Simulation summary

Crystal & Space group & Case & Theory & Remark & Result \\
\hline
HZO & Pc, monoclinic & Pt in an interstitial position, atomically ordered alloy, minimum-energy site along the migration pathway & r²SCAN & a rival form or path lies close; not checked against measurements & relaxation volume ΔV_rel of the 0 charge state 22.2 Å³ \\
scandium trialuminide & Pm-3m, cubic & Mo_Sc at the (111) APB, 1/2[1-10] translation across the fault plane & r2SCAN (VASP) & - & relaxation volume far from the fault -10.7 Å³ \\
beta-Ga2O3 & C2/m & As on Ga's site, in its lowest form at each charge & HSE06 & not checked against measurements & relaxation volume in charge state +2 with the Fermi level at the valence band maximum 1.3 Å³; relaxation volume (charge state +2, electron reservoir at the CBM) 16.1 Å³; dE_f/dε_∥ ((001) biaxial strain, tension positive, charge state +2, E_F = E_VBM) -24 meV/%; rate of change of formation energy with axial tensile strain, stress applied along [100] only, charge +2, electron chemical potential at the valence band maximum -16 meV/% \\
beta-silicon nitride & - & N vacancy defect paired with a Mg atom occupying a Si lattice site, lowest-energy configuration for each charge state & DD-r2SCAN & not checked against measurements & relaxation volume in charge state +1 with the Fermi level at the valence band maximum 10.6 Å³; relaxation volume (charge state +1, electron reservoir at the CBM) 12.8 Å³; dE_f/dε_∥ ((001) biaxial strain, tension positive, charge state +1, E_F = E_VBM) -338 meV/%; dE_f/dε for uniaxial stress ∥ [100] (ε > 0 in tension, q = +1, E_F = E_VBM, min. over orientations) -136 meV/%; maximum strain derivative of the defect formation energy over orientations, uniaxial tension along [100], charge state +1, Fermi level at the VBM -31 meV/% \\
3C-SiC & F-43m & C on Si's site next to O on C's site, in its lowest form at each charge & DD-r2SCAN & not checked against measurements & relaxation volume in charge state +1 with the Fermi level at the valence band maximum -8.2 Å³; relaxation volume (charge state +1, electron reservoir at the CBM) -8.5 Å³; dE_f/dε_∥ ((001) biaxial strain, tension positive, charge state +1, E_F = E_VBM) 161 meV/%; dE_f/dε for uniaxial stress ∥ [110] (ε > 0 in tension, q = +1, E_F = E_VBM, min. over orientations) -4 meV/%; maximum strain derivative of the defect formation energy over orientations, uniaxial tension along [110], charge state +1, Fermi level at the VBM 175 meV/% \\
diamond cubic silicon & - & substitutional Tl, lowest-energy configuration for each charge state & HSE06 & - & relaxation volume ΔV_rel of the 0 charge state 12.7 Å³; strain derivative of the formation energy in charge state 0 under tensile biaxial strain in the (001) plane -97 meV/%; dE_f/dε for uniaxial stress ∥ [110] (ε > 0 in tension, q = 0, min. over orientations) -71 meV/%; strain derivative of the defect formation energy for uniaxial stress along [110] (tensile strain positive), charge state 0, maximum over defect orientations -20 meV/% \\
ruthenium & P6₃/mmc, hexagonal & substitutional I & r²SCAN & - & relaxation volume V_rel calculated with a supercell of 216 lattice sites 7.7 Å³; separation between the defect atom and its nearest Ru neighbour 2.72 Å; Bader charge on the I point-defect atom 0.02 e \\
α-quartz silica & P3₂21, trigonal & Na in an interstitial position, in the energetically most favorable arrangement on its migration route & r²SCAN & not checked against measurements & relaxation volume in charge state +1 with the Fermi level at the valence band maximum 14.2 Å³; relaxation volume (charge state +1, electron reservoir at the CBM) 29.1 Å³ \\
wurtzite AlN & P63mc & K on Al's site, in its lowest form at each charge & r²SCAN & not checked against measurements & relaxation volume in charge state -1 with the Fermi level at the valence band maximum 15.9 Å³; relaxation volume (charge state -1, electron reservoir at the CBM) 9.2 Å³; dE_f/dε_∥ ((001) biaxial strain, tension positive, charge state -1, E_F = E_VBM) -448 meV/%; dE_f/dε for uniaxial stress ∥ [100] (ε > 0 in tension, q = -1, E_F = E_VBM, min. over orientations) -165 meV/%; maximum strain derivative of the defect formation energy over orientations, uniaxial tension along [100], charge state -1, Fermi level at the VBM -149 meV/% \\
monoclinic zirconia & - & F in an interstitial position paired with a F atom occupying an O lattice site, lowest-energy configuration for each charge state & r²SCAN & not checked against measurements & relaxation volume ΔV_rel of the 0 charge state 0.4 Å³; strain derivative of the formation energy in charge state 0 under tensile biaxial strain in the (001) plane 39 meV/%; ∂E_form/∂ε for [100] uniaxial loading with free lateral relaxation, tensile strain positive, charge 0 41 meV/% \\
monoclinic hafnium oxide & - & H in an interstitial position paired with an O vacancy defect, lowest-energy configuration for each charge state & DD-r2SCAN & not checked against measurements & relaxation volume in charge state -2 with the Fermi level at the valence band maximum 4.7 Å³; relaxation volume (charge state -2, electron reservoir at the CBM) 2.2 Å³ \\
Cu2Al3 & P-3m1 & interstitial N & r²SCAN & - & relaxation volume V_rel calculated with a supercell of 180 lattice sites 7.9 Å³; separation between the defect atom and its nearest Al neighbour 1.88 Å; Bader charge on the N point-defect atom -2.47 e \\
diamond-cubic germanium & Fd-3m, cubic & He in an interstitial position, in the energetically most favorable arrangement on its migration route & r²SCAN & this method missed its lab check & relaxation volume ΔV_rel of the 0 charge state 4.8 Å³ \\
face-centered cubic rhodium & - & In-vacancy complex, in the energetically most favorable arrangement on its migration route & r²SCAN & the same calculation in PBEsol missed its lab check & relaxation volume 0.5 Å³ \\
BN & F-43m & interstitial N, in its lowest form at each charge & DD-r2SCAN & not checked against measurements & relaxation volume in charge state +1 with the Fermi level at the valence band maximum 10.4 Å³; relaxation volume (charge state +1, electron reservoir at the CBM) 11.0 Å³; (dE_f/dε_∥)_min over orientations, (001) biaxial strain, tension positive, q = +1, E_F = E_VBM -529 meV/%; largest (most positive) strain derivative of the formation energy among defect orientations, (001) biaxial tension, charge state +1, Fermi level at the valence band maximum -192 meV/%; dE_f/dε for uniaxial stress ∥ [110] (ε > 0 in tension, q = +1, E_F = E_VBM, min. over orientations) -267 meV/%; maximum strain derivative of the defect formation energy over orientations, uniaxial tension along [110], charge state +1, Fermi level at the VBM -97 meV/% \\
orthorhombic nickel monosilicide & Pnma, orthorhombic & H in an interstitial position, in the energetically most favorable arrangement on its migration route & r²SCAN & not checked against measurements & relaxation volume 3.1 Å³ \\